Calculated properties

crystal  space group  theory  remark  ΔE_mix vs. P6/mmm WO₃ and P6/mmm WS₃ [meV per atom]
WSO₂  Cmmm  DFT (PBEsol)  doubtful: the cell and its end members may not have kept one structure  247.8